First-principles data

1. zircon-type HfSiO₄, Cᵢ diffusion, q=-2: RPA+ on r2SCAN's orbitals (remark: this method missed its lab check) E_m along [1 0 0] 1.10 eV
2. O1-NiO₂, C replacing O: r2SCAN+rVV10 with HSE06 band edges (remark: further charges may be stable) ZPL position for hole capture by a center of charge -1 1.80 eV, reorganisation energy λ for hole capture by a centre of charge -1 0.21 eV, mean phonon energy of the q → q + 1 hole-capture transition with q = -1 62 meV, lower bound on the electron–phonon coupling strength (Huang–Rhys S) for hole capture at defect charge -1 3.4, classical energy barrier for hole capture by multiphonon emission at charge -1 3.04 eV, luminescence band maximum for radiative capture of a hole by the defect with charge -1 1.59 eV
3. β-Si3N4 (space group P63/m), B on Si's site next to P on Si's site: hybrid DFT (HSE06) complex binding energy (B_Si× + P_Si• -> (B_Si-P_Si)•, > 0 is attractive) 0.21 eV, complex binding energy (B_Si′ + P_Si• -> (B_Si-P_Si)×, > 0 is attractive) 0.71 eV, complex binding energy (B_Si′ + P_Si′ -> (B_Si-P_Si)′′, > 0 is attractive) -0.11 eV
4. AsSe2 (space group C2), (001) surface, ending in Se over Se and As, from the bulk band edges: hybrid DFT (HSE06) valence band maximum below the vacuum level 5.48 eV
5. RbTi2Br9 (space group P2/c), Ta on Ti's site, in equilibrium with the phases into which the crystal would decompose: r2SCAN+rVV10 with HSE06 band edges defect formation energy E^f for a mid-gap Fermi level -0.16 eV
6. Ti₂AlN (space group #160), Al–Ti antisite pair, charge: 0: DFT (r2SCAN) energy cost of swapping two nearby atoms 2.59 eV
7. YI3 (space group R-3), (10-17) surface, ending in I over I and Y, from the bulk band edges: hybrid DFT (HSE06) valence band maximum below the vacuum level 6.95 eV
8. Sc₅Si₂Te (space group #140), (001) facet, a half-occupied layer of Te termination above 2 Sc: DFT (r2SCAN) site-projected magnetic moment of the outermost Sc atoms 0.24 Bohr magnetons
9. Lu₃Al₅O₁₂ garnet, Cl replacing O: r2SCAN with HSE06 band edges number of unpaired electrons (q = +1) 0.00, number of unpaired electrons (q = 0) 1, number of unpaired electrons (q = -1) 0.00
10. stillwellite-type LaGeBO₅ (space group #144), Ge-on-B antisite defect: r2SCAN with HSE06 band edges (remark: further charges may be stable) (-/+) thermodynamic transition level above the valence band edge 3.75 eV, (-/+) thermodynamic transition level below the conduction band edge 2.34 eV
11. Na₂HfI₆ (space group #148): r2SCAN+rVV10 energy above the ground-state hull 0.0 meV per atom, cohesive energy per atom 3.19 eV per atom, mass density 4.86 g/cm^3, E_form (SOC) -1.215 eV per atom
12. Gd₄Hf₃O₁₂ (space group #2): DFT (r2SCAN) average volume per atom 13.6 Å3/atom
13. ScInS3 (space group Cmc21), (010) surface, ending in S over InS: r2SCAN+rVV10 work of cleavage 18.7 meV Å⁻², isotropic surface stress f (tensile positive) 0.1 N/m
14. blödite-type Na₂Ni(SO₄)₂·4H₂O, (011) facet, a half-occupied layer of O termination above a half-occupied layer of O, a half-occupied layer of O and Na: r2SCAN+U energy of occupied surface states above the valence band maximum 0.97 eV, empty surface state depth below E_C 0.13 eV, isotropic surface stress f (tensile positive) 0.0 N/m
15. C₂H₆K₃O₈P (space group #2), (010) facet, O termination above K, from the bulk band edges: hybrid DFT (HSE06) E_vac − E_CBM 0.56 eV
16. K₂Na(CO₃)(HCO₃)·2H₂O (space group #62), (010) facet, K termination above O: r2SCAN+rVV10 isotropic surface stress f (tensile positive) 0.2 N/m
17. CaAlO(BO3) (space group Ccc2), (130) surface, ending in O over Ca (out of CaB), B (out of CaB), O and 3 O, from the bulk band edges: DFT (r2SCAN) E_vac − E_CBM 1.47 eV
18. Ni₀.₇₅Sn₀.₂₅O (space group #1), configurationally random alloy: hybrid DFT (HSE06) (remark: The cell didn't keep the structure that is given, since its atoms moved up to 2.6 Å from their sites and it was strained by 18%, so its values are those of a distorted form) computed E_g 1.31 eV
19. DyMoO₄Cl (space group #12), Cl-on-O antisite defect, on the 8j site with fractional coordinates 0.2, 0.31, 0.15: hybrid DFT (HSE06) (remark: 4f levels left out) (0/+) thermodynamic transition level above the valence band edge 2.27 eV, (0/+) thermodynamic transition level below the conduction band edge 1.53 eV
20. B-Ta₂O₅, Au replacing Ta, growth conditions most conducive to defect formation: r2SCAN with HSE06 band edges energy of formation for net charge +3 with the electron chemical potential at the VBM 2.75 eV, energy of formation for net charge +1 with the electron chemical potential at the VBM 3.50 eV, energy of formation for net charge 0 with the electron chemical potential at the VBM 4.48 eV, energy of formation for net charge -1 with the electron chemical potential at the VBM 6.63 eV, energy of formation for net charge -2 with the electron chemical potential at the VBM 8.92 eV, energy of formation for net charge -3 with the electron chemical potential at the VBM 12.11 eV
21. Cu₃Si (space group #139), (114) facet, Cu₃Si termination above Cu₃Si: DFT (r2SCAN) γ_surf 1.16 J/m^2
22. Co(H₂PO₂)Cl·H₂O (space group #61): r2SCAN+U+rVV10 exfoliation energy (E_exf) 16.9 meV Å⁻², E_exfoliation 29 meV per atom, ionisation energy I of the free-standing layer 6.10 eV, χ (monolayer) 2.37 eV
23. wurtzite ZnO, defect pair of N replacing O and Li replacing Zn: DFT (r2SCAN) (remark: the host may rearrange around Li_Zn–N_O(+2); Li_Zn probably holds its hole too weakly here; the host may rearrange around N_O(+3)) complex binding energy (Li_Zn′ + N_O••• -> (Li_Zn-N_O)••, > 0 is attractive) 2.19 eV
24. ZrS₃ (space group #63), N replacing S, Wyckoff site 8g, x = 0.2, y = 0.91, z = 0.25: r2SCAN+rVV10 with HSE06 band edges (0/+) thermodynamic transition level above the valence band edge 0.14 eV, (0/+) thermodynamic transition level below the conduction band edge 1.68 eV, (-/0) thermodynamic transition level above the valence band edge 1.09 eV, (-/0) thermodynamic transition level below the conduction band edge 0.74 eV
25. Sb₂AsSe₂ (space group #12), neutral vacancy on the Sb sublattice, Wyckoff position 4i (0.29, 0, 0.84), Sb-rich limit: r2SCAN+rVV10 (remark: ends as Se on Sb's site beside a vacancy of Se) formation energy 1.27 eV
26. Zr₅Pt₃ (space group #193), (101̄1) facet, a half-occupied layer of ZrPt termination above Zr: DFT (r2SCAN) WF 3.66 eV
27. Hf₃ZnN (space group #63), (001) facet, Hf termination above N and, on the other side, HfZn termination above Hf: DFT (r2SCAN) average surface energy 2.15 J/m^2, directionally averaged mean tensile surface stress f 3.0 N/m
28. Cu₃Co(PO₄)₄ (space group #6), (010) facet, 0.5 O (out of 2 O) termination above 2 O, Cu₂P₂O₄, 2 O, 2 O and CuCoP₂O₄: DFT (r2SCAN) WF 7.79 eV
29. D8m Mo₅Si₃, dilute B replacing Si: DFT (r2SCAN) (remark: with a chemical potential of -0.75 eV for the replaced atom) heat of solution ΔH_sol from the pure element -0.13 eV
30. YCo₃O₆ (space group #12), interstitial H atom, in equilibrium with the host's decomposition products: r2SCAN with HSE06 band edges energy of formation for net charge +1 with the electron chemical potential at the VBM -0.37 eV
31. Zr₄Al₃C₆ (space group #194): DFT (r2SCAN) average volume per atom 12.3 Å3/atom
32. CdInICl₂ (space group #11): r2SCAN+rVV10 formation energy -1.00 eV per atom